| Compound | Case | Functional | Remark | gas-phase electronic energy term in the Gibbs free energy barrier ΔG‡ at 25 °C [kJ/mol] | Continuum solvation correction ΔΔG_solv to the free-energy barrier at 25 °C [kJ/mol] | Zero-point correction to the Gibbs free energy barrier at 25 °C [kJ/mol] | Thermal enthalpy component of the free energy barrier at 25 °C [kJ/mol] | Entropic contribution (−TΔS‡) to the Gibbs free energy of activation at 25 °C [kJ/mol] |
|---|---|---|---|---|---|---|---|---|
| the aqueous oxidation of the Ge-Ge bond of GeH(GeH3)(OH)-GeH3 (a cluster model of germanium) by H2O2 with HCl | 3 further explicit waters, etchant at 1 mol/L, its parts already together, multistep oxidation | ωB97M-V/SMD//B3LYP-D4 | this method missed its lab check; ωB97M-V's barriers for Ge and SiGe are far above those from measured etch rates | 134.9 | -62.7 | -1.0 | 5.4 | 41.7 |
| aqueous cleavage of the Si-O bond of Si(OH)3-OB(OH)3⁻ (a cluster model of borosilicate glass) by H3PO4 with H3O⁺ | reactants plus 3 explicit H2O, preformed etchant complex conc. 1 M, associative mechanism | ωB97M-V/SMD//B3LYP-D4 | this method missed its lab check | 32.2 | 23.2 | -4.8 | -4.5 | 10.2 |
| Si–Si scission by aqueous NH4⁺/HF2⁻ in SiH(SiH3)(OH)-SiH3 (Si cluster model) | reactants plus 3 explicit H2O, preformed etchant complex conc. 1 M, associative mechanism | ωB97M-V/SMD//B3LYP-D4 | this method missed its lab check | 78.9 | -55.9 | 4.5 | 0.4 | 48.2 |
| Si-Si bond oxidation by H2O2 in water (silicon cluster model SiF3-SiH2OH) | 1 M etchant, +3 explicit H2O, multi-step oxidation | ωB97M-V/SMD//B3LYP-D4 | this method missed its lab check | -50.3 | 42.2 | 2.3 | -3.3 | 60.0 |
| cleavage of the Hf–O bond by aqueous F⁻ in the Hf(OH)3-OHf(OH)3 cluster model of HfO2 | 4 additional explicit water molecules, 1 M etchant, pathway in which the metal first binds the incoming group | ωB97M-V/SMD//B3LYP-D4 | this method missed its lab check; the metal has fewer neighbors than in many solids, so may react far more easily than its film; the metal may hold too few waters; ωB97M-V's barriers on metals are below measured ones; forms with a further bridge, which can be much lower, were left out | 41.7 | 10.0 | 1.1 | -3.5 | 8.1 |
| aqueous WO2(OH)-OWO2OH + H3PO4 reaction (W–O cleavage, WO3 cluster model) | 6 additional explicit water molecules, 1 M etchant, pathway in which the metal first binds the incoming group | ωB97M-V/SMD//B3LYP-D4 | this method missed its lab check; the vibrations don't confirm a saddle; the metal has fewer neighbors than in many solids, so may react far more easily than its film; the metal may hold too few waters; ωB97M-V's barriers on metals are below measured ones; forms with a further bridge, which can be much lower, were left out | 138.7 | -100.6 | -0.5 | -2.0 | 3.5 |
| NH3-assisted water attack on B(OH)F–OSi(OH)3 with B–O bond rupture in the aqueous phase (molecular model of borosilicate glass) | extra explicit waters: 3, etchant: 1 M, mechanism: associative | ωB97M-V/SMD//B3LYP-D4 | this method missed its lab check | 65.7 | -0.9 | -7.0 | 1.5 | -5.2 |
| the aqueous cleavage of the Si-O bond of Si(CH3)(OH)2-OSiH3 (a cluster model of a low-k organosilicate) by F⁻ | 2 further explicit waters, etchant at 1 mol/L, associative path | ωB97M-V/SMD//B3LYP-D4 | this method missed its lab check | -108.1 | 90.1 | 12.1 | -2.6 | 56.1 |
| aqueous-phase HF attack that cleaves the Zr–O bond of the Zr-silicate model cluster Zr(OSiH3)2(OH)-OSiH3 | 3 additional explicit water molecules, 1 M etchant, pathway in which the metal first binds the incoming group | ωB97M-V/SMD//B3LYP-D4 | this method missed its lab check; the metal has fewer neighbors than in many solids, so may react far more easily than its film; the metal may hold too few waters; ωB97M-V's barriers on metals are below measured ones; forms with a further bridge, which can be much lower, were left out | 49.2 | 10.8 | -4.0 | -2.2 | 2.7 |
| aqueous reaction in which H2SO5 oxidizes the silicon–silicon bond of SiH2-Si on an edge of the hydrogen-capped ten-silicon cage representing the silicon (100) face | 3 additional explicit water molecules, 1 M preassociated etchant, single-step oxidation | ωB97M-V/SMD//B3LYP-D4 | this method missed its lab check | 194.6 | -103.2 | -3.7 | 1.5 | 53.6 |
| hydrolytic Si–O bond scission of Si(OH)2–O in cyclic Si(OH)2O(SiH2O)3 (cluster model for SiO2), aided by NH3, in water | extra explicit waters: 3, etchant: 1 M, mechanism: associative | ωB97M-V/SMD//B3LYP-D4 | this method missed its lab check | -12.9 | -4.5 | 16.7 | -4.3 | 67.5 |
| Cd-Se bond breaking by acid hydrolysis (H3O⁺, aqueous) in the Cd(OH)(H2O)2-SeH cluster model of CdSe | reactants plus 3 explicit H2O, etchant conc. 1 M, hydrolysis route | ωB97M-V/SMD//B3LYP-D4 | this method missed its lab check; a structure keeps a stray imaginary mode; the metal has fewer neighbors than in many solids, so may react far more easily than its film; the metal may hold too few waters; ωB97M-V's barriers on metals are below measured ones | 92.3 | -40.7 | -3.7 | -1.3 | 2.2 |
| Si–N bond scission by NH4⁺/HF2⁻ in water for the Si(NH2)(OH)2-NHSiH3 cluster model of silicon nitride | reactants plus 3 explicit H2O, preformed etchant complex conc. 1 M, associative mechanism | ωB97M-V/SMD//B3LYP-D4 | this method missed its lab check; probably overstates the barrier, as another protonated group would leave first; ωB97M-V's Si-N barriers are far below those from measured etch rates | 89.0 | -29.6 | -9.2 | -2.6 | 4.7 |
| Ti–O bond cleavage in Ti(OH)3-OTi(OH)3 (a cluster model of TiO2) by HF together with H3O⁺ in aqueous solution | via initial addition of the incoming ligand to the metal, 1 M etchant as a preformed complex, 3 added explicit waters | ωB97M-V/SMD//B3LYP-D4 | this method missed its lab check; rough, as its top isn't a saddle; the metal has fewer neighbors than in many solids, so may react far more easily than its film; the metal may hold too few waters; ωB97M-V's barriers on metals are below measured ones; forms with a further bridge, which can be much lower, were left out | 219.9 | -168.4 | 3.6 | -1.6 | 1.7 |
| aqueous Sn(OH)3-OSn(OH)3 + H3PO4 reaction (Sn–O cleavage, SnO2 cluster model) | 3 additional explicit water molecules, 1 M etchant, pathway in which the metal first binds the incoming group | ωB97M-V/SMD//B3LYP-D4 | this method missed its lab check; the metal has fewer neighbors than in many solids, so may react far more easily than its film; the metal may hold too few waters; ωB97M-V's barriers on metals are below measured ones; forms with a further bridge, which can be much lower, were left out | 163.7 | -105.2 | -6.4 | 0.7 | -3.4 |
| the aqueous oxidation of the Ge-Ge bond of GeH2(GeH3)-GeH3 (a cluster model of germanium) by HO2⁻ | 1 further explicit water, etchant at 1 mol/L, one-step oxidation | ωB97M-V/SMD//B3LYP-D4 | this method missed its lab check; with so few waters the barrier may be far off; ωB97M-V's barriers for Ge and SiGe are far above those from measured etch rates | -58.8 | 123.9 | 1.6 | 1.7 | 44.5 |